{"compound": "Ti2SSe2Te", "system": "sheet", "method": "GGA-PBE", "remark": "doubtful", "WF [eV]": 5.23}